Formula; Symmetry; System; Method; Result; observed
RuNiAl2; P4/mmm; -; GAM; "elastic constant C13 108.2 GPa; elastic constant C33 306.5 GPa; elastic constant C44 130.3 GPa; Poisson's ratio (Hill average) 0.228; longitudinal speed of sound in a polycrystal 6.852 km/s; transverse speed of sound in a polycrystal 4.067 km/s"; -
Li; I4/mmm; -; r2SCAN meta-GGA; "elastic constant C13 11.77 GPa; elastic constant C33 15.58 GPa; elastic constant C44 10.76 GPa; Poisson's ratio (Hill average) 0.319; longitudinal speed of sound in a polycrystal 6.067 km/s; transverse speed of sound in a polycrystal 3.131 km/s"; "Li (bcc, Im-3m): Poisson's ratio = 0.362 (298 K, annealed); Li (cubic, Im-3m): longitudinal speed of sound = 5.868 km/s (0 K), transverse speed of sound = 2.706 km/s (0 K)"
COSe; R3m, no. 160; using the COS cell parameters; DFT-LDA; "elastic constant C13 7.35 GPa; elastic constant C33 110.8 GPa; elastic constant C44 6.34 GPa; Poisson's ratio (Hill average) 0.295"; -
LiZnBN2; I-4m2, no. 119; -; HSE06 hybrid DFT; "elastic constant C13 80.98 GPa; elastic constant C33 234.3 GPa; elastic constant C44 14.67 GPa; Poisson's ratio (Hill average) 0.359; longitudinal speed of sound in a polycrystal 6.766 km/s; transverse speed of sound in a polycrystal 3.170 km/s"; -